According to r²SCAN+rVV10//rev-vdW-DF2, the elementary reaction TiI4* → TiI3* + I* on the Si-terminated (111) surface of C54-phase TiSi2 at a preadsorbed Ti coverage of 17.6 nm⁻² (1.36 nm² cell) (remark: the same calculation in rev-vdW-DF2 missed its lab check on clean surfaces' barriers) has an apparent activation energy relative to the gas-phase reactant of -6.56 eV. At the RPBE//rev-vdW-DF2 level, the reaction Ti(N(CH3)2)3(Cp)* → Ti(N(CH3)2)2(Cp)* + N(CH3)2* on Al-terminated γ-TiAl(110) (remark: may include the slab's own magnetism) shows an apparent activation energy relative to the gas-phase reactant of 1.44 eV. At the RPBE//rev-vdW-DF2 level, the reaction Ti(N(CH3)2)3(Cp)* → Ti(N(CH3)2)3* + (Cp)* on Al-terminated Al3Ti(110) (remark: the barrier may be too low, as DFT didn't follow the whole path; DFT didn't follow the whole path) shows an apparent activation energy relative to the gas-phase reactant of 1.79 eV. At the RPBE//rev-vdW-DF2 level, the reaction tmeda* → CH3N(CH2)CH2CH2N(CH3)CH3* + H* on Al/Co-terminated CoAl(110) (tmeda: tetramethylethylenediamine) shows an apparent activation energy relative to the gas-phase reactant of 1.05 eV. According to rev-vdW-DF2, SiH(CH3)3(ads) → Si(CH3)3(ads) + H(ads) on Ru(0001) at a Si precoverage of 11.8 nm⁻² (1.02 nm² cell) (remark: this method missed its lab check on clean surfaces' barriers; the surface itself rearranges; counts from the reactant's rearranged layer) has an apparent activation energy relative to the gas-phase reactant of -0.23 eV. At the RPBE//rev-vdW-DF2 level, CH3OH* dissociation to CH2OH* + H* on CO/Rh(111) with 9.9 CO species/nm² (1.01 nm² cell) (remark: the barrier may be too high, as the path starts above the reactants' lowest state; any barrier to entering the layer is left out) shows an apparent activation energy relative to the gas-phase reactant of 1.36 eV. According to optB88-vdW//rev-vdW-DF2, the reaction Ni(acac)2* → Ni(CH3C(O)CC(CH3)O)(acac)* + H* on Al/Ni-terminated NiAl(110) precovered with 21.9 Ni per nm² (1.64 nm² cell, acac: acetylacetonate) (remark: the same calculation in rev-vdW-DF2 missed its lab check on clean surfaces' barriers; the surface itself rearranges; the program warned about an electronic state) has an apparent activation energy relative to the gas-phase reactant of -1.82 eV. At the RPBE//rev-vdW-DF2 level, the bond-breaking step that turns adsorbed AlHF2 into adsorbed AlHF plus fluorine adatom on Al/Ir-terminated IrAl(110) (remark: the saddle has no imaginary mode on a rigid slab) shows an apparent activation energy relative to the gas-phase reactant of -1.28 eV. According to r²SCAN+rVV10//rev-vdW-DF2, the reaction (CH3)2NNH2* → N(CH3)2* + NH2* on Ir(111) precovered with 9.7 F per nm² (1.03 nm² cell) (remark: the same calculation in rev-vdW-DF2 missed its lab check on clean surfaces' barriers; the barrier may be too low, as DFT didn't follow the whole path; any barrier to entering the layer is left out) has an apparent activation energy relative to the gas-phase reactant of -3.34 eV. At the r²SCAN+rVV10//rev-vdW-DF2 level, SiH3Cl* → SiH2Cl* + H* on O-precovered, Si-terminated tetragonal MoSi2(112) (12.1 O/nm²) (1.24 nm² cell) (remark: the same calculation in rev-vdW-DF2 missed its lab check on clean surfaces' barriers; the layer has a lower arrangement that the search missed; the surface itself rearranges; may include a further rebuilding of the surface) shows an apparent activation energy relative to the gas-phase reactant of 0.97 eV. According to RPBE//rev-vdW-DF2, the reaction SiH2I2* → SiHI2* + H* on Si-terminated CoSi2(111) precovered with 4.0 (Cp) per nm² (1.49 nm² cell) has an apparent activation energy relative to the gas-phase reactant of 2.02 eV. At the RPBE//rev-vdW-DF2 level, SiBr3N(CH3)2* → SiBr2N(CH3)2* + Br* on the Si-terminated tetragonal WSi2(112) surface shows an apparent activation energy relative to the gas-phase reactant of 1.05 eV. At the optB88-vdW//rev-vdW-DF2 level, Al(CH3)2Cl* → Al(CH3)Cl* + CH3* on Ni(111) (remark: the same calculation in rev-vdW-DF2 missed its lab check; it probably has a faster way to split) shows an apparent activation energy relative to the gas-phase reactant of -1.47 eV. According to RPBE//rev-vdW-DF2, the reaction SiH3OC(CH3)(CHC(CH3)(O))* → acac* + SiH3* on Sc/Si-terminated ScSi(010) (axes c < a < b) (acac: acetylacetonate) (remark: the program warned about an electronic state; it probably has a faster way to split) has an apparent activation energy relative to the gas-phase reactant of -1.59 eV. At the r²SCAN+rVV10//rev-vdW-DF2 level, the reaction MoH2Cp2* → MoHCp2* + H* on Mo(110) precovered with 1.1 (Cp) per nm² (1.75 nm² cell) (remark: the same calculation in rev-vdW-DF2 missed its lab check on clean surfaces' barriers; the barrier may be far too high, as the path may not begin at the reactant's lowest pose; only an estimate, as no saddle converged) shows an apparent activation energy relative to the gas-phase reactant of -4.31 eV. According to optB88-vdW//rev-vdW-DF2, the reaction Ru(acac)2(CO)2* → Ru(CH3C(O)CC(CH3)O)(acac)(CO)2* + H* on Al-terminated RuAl(100) precovered with 1.9 acac per nm² (1.61 nm² cell, acac: acetylacetonate) (remark: the same calculation in rev-vdW-DF2 missed its lab check on clean surfaces' barriers; the barrier may be too high, as the path starts above the reactants' lowest state; any barrier to entering the layer is left out) has an apparent activation energy relative to the gas-phase reactant of -2.71 eV. According to r²SCAN+rVV10//rev-vdW-DF2, the elementary step SiH2Cl2* → SiH2Cl* + Cl* over Co/Si-terminated CoSi(100) with 20.5 Co adatoms per nm² (1.17 nm² cell) (remark: the same calculation in rev-vdW-DF2 missed its lab check on clean surfaces' barriers; the energy of spin polarization is rev-vdW-DF2's; the saddle is mainly another motion than the bond's breaking; the slab's lower magnetic state isn't used; further bonds break past the saddle) has an apparent activation energy relative to the gas-phase reactant of -0.81 eV. According to RPBE//rev-vdW-DF2, *SiH3N(CH3)2 decomposition to *N(CH3)2 + *SiH3 over the Si-terminated (021) facet of ZrSi2 (lattice constants c < a < b) (remark: the path may rise further; only an estimate, as no saddle converged) has an apparent activation energy relative to the gas-phase reactant of 0.33 eV. According to rev-vdW-DF2, the reaction CuCl* → Cu* + Cl* on Al-terminated θ-CuAl2(001) precovered with 6.8 CH3 per nm² (1.46 nm² cell) (remark: this method missed its lab check on clean surfaces' barriers; the saddle has no imaginary mode on a rigid slab; the surface itself rearranges; the layer rearranges into a higher form than its reference, and a lower one may exist) has an apparent activation energy relative to the gas-phase reactant of -2.37 eV. At the optB88-vdW//rev-vdW-DF2 level, the decomposition of AlH(CH3)2* to AlH(CH3)* + CH3* on the (111) face of Al3Sc terminated by both aluminum and scandium and carrying 16.4 Al adatoms per square nanometer (1.16 nm² cell) (remark: the same calculation in rev-vdW-DF2 missed its lab check on clean surfaces' barriers; the surface itself rearranges; counts from the reactant's rearranged layer) shows an apparent activation energy relative to the gas-phase reactant of -1.07 eV and an E_TS(covered) − E_TS(clean), both relative to the gas phase of 0.10 eV. At the RPBE//rev-vdW-DF2 level, the reaction SiF4* → SiF3* + F* on Si-terminated Mo3Si(110) shows an apparent activation energy relative to the gas-phase reactant of 1.15 eV. At the RPBE//rev-vdW-DF2 level, the reaction Ni(CH2CHCH2)(Cp)* → Ni(cyclo[CCHCHCHCH])(CH2CHCH2)* + H* on Si-terminated NiSi2(111) precovered with 5.2 I per nm² (1.15 nm² cell) (remark: the surface itself rearranges; DFT didn't follow the whole path) shows an apparent activation energy relative to the gas-phase reactant of 3.68 eV.